Si–N bond cleavage by F⁻ in the silicon nitride cluster model SiF3-NHSiH3 in aqueous solution (4 additional explicit H₂O, etchant at 1 mol L⁻¹, associative reaction path) was studied in DLPNO-CCSD(T)/CBS//B3LYP-D4 plus ωB97M-V/SMD solvation (remark: this method missed its lab check), where its Gibbs energy ΔG at 25 °C of the third intermediate (an adduct) referenced to infinitely separated reactants equals -48.3 kJ mol⁻¹, its ΔG(TS4) vs. separated reactants (Si–N cleavage, 25 °C) equals -29.5 kJ mol⁻¹ and its Gibbs free energy change from the separated reactants to the product complex at 25 °C equals -47.1 kJ mol⁻¹.
the hafnium silicate model compound SiF3-OHf(OH)3 undergoing Si–O cleavage by HF in aqueous medium (3 additional explicit H₂O, etchant at 1 mol L⁻¹, associative reaction path) was studied in PBE0-D3(BJ)/SMD//B3LYP-D4 (remark: this method missed its lab check; includes the metal's uptake of water; the metal may hold too few waters; forms with a further bridge, which can be much lower, were left out), where its Gibbs energy ΔG at 25 °C of the third intermediate (an adduct) referenced to infinitely separated reactants equals -37.3 kJ mol⁻¹, its Gibbs free energy change from the separated reactants to the fourth intermediate (an adduct) at 25 °C equals -36.5 kJ mol⁻¹, its G(TS5, Si–O cleavage) − G(separated reactants) at 25 °C equals -12.3 kJ mol⁻¹ and its Gibbs free energy change from the separated reactants to the product complex at 25 °C equals -37.2 kJ mol⁻¹.
Within LC-ωPBE-D3(BJ)/SMD//B3LYP-D4, the aqueous cleavage of the Si-N bond of SiCl(OH)2-NHSiH3 (a cluster model of nitride with leftover Cl) by HO2⁻ (keeping its O-O bond) (3 additional explicit H₂O, etchant at 1 mol L⁻¹, associative reaction path) (remark: this method missed its lab check) is found to have a Gibbs energy ΔG at 25 °C of the third intermediate (an adduct) referenced to infinitely separated reactants of 14.2 kJ mol⁻¹, a ΔG(TS4) vs. separated reactants (Si–N cleavage, 25 °C) of 16.8 kJ mol⁻¹ and a Gibbs free energy change from the separated reactants to the product complex at 25 °C of -26.5 kJ mol⁻¹.
Within PBE0-D3(BJ)/SMD//B3LYP-D4, aqueous ring-opening hydrolysis of SiF2NH(SiH2NH) (a cluster representing silicon nitride) via H3PO4-assisted Si–N cleavage at SiF2-NH (3 additional explicit H₂O, etchant at 1 mol L⁻¹, associative reaction path) (remark: this method missed its lab check) is found to have a Gibbs energy ΔG at 25 °C of the third intermediate (an adduct) referenced to infinitely separated reactants of -35.2 kJ mol⁻¹, a Gibbs free energy change from the separated reactants to the fourth intermediate (an adduct) at 25 °C of -29.3 kJ mol⁻¹, a ΔG(INT5, adduct) at 25 °C relative to separated reactants of -21.9 kJ mol⁻¹, a G(TS5, Si–O cleavage) − G(separated reactants) at 25 °C of -13.8 kJ mol⁻¹, a G_rel of intermediate 6 (adduct, 25 °C, zero at isolated reactants) of -62.9 kJ mol⁻¹ and a Gibbs free energy of TS6 (Si-N bond cleavage) relative to the separated reactants at 25 °C of -57.8 kJ mol⁻¹.
the cleavage of the Sn–O bond by aqueous HF2⁻ in the Sn(OH)3-OSn(OH)3 cluster model of SnO2 (6 extra explicit H2O, [etchant] = 1 M, incoming ligand coordinates to the metal first) was studied in ωB97M-V/SMD//B3LYP-D4 (remark: this method missed its lab check; includes the metal's uptake of water; the metal may hold too few waters; forms with a further bridge, which can be much lower, were left out), where its IM3 free energy (ΔG) measured from the separate reactants at 25 °C with a new group other than water attached to the metal before bond cleavage equals -109.5 kJ mol⁻¹ and its Gibbs free energy change from the separated reactants to the product complex at 25 °C equals -147.2 kJ mol⁻¹.
Within r2SCAN-D4/SMD//B3LYP-D4, Si–O bond cleavage in SiF3-OSi(OH)3 (a cluster model of SiO2) by HF in aqueous solution (6 additional explicit H₂O, etchant at 1 mol L⁻¹, associative reaction path) (remark: this method missed its lab check) is found to have a Gibbs energy ΔG at 25 °C of the third intermediate (an adduct) referenced to infinitely separated reactants of -20.0 kJ mol⁻¹, a free energy of the fourth transition state (Si–O bond breaking with hydrogen transfer) with respect to the isolated reactants at 25 °C of 4.7 kJ mol⁻¹ and a Gibbs free energy change from the separated reactants to the product complex at 25 °C of -7.7 kJ mol⁻¹.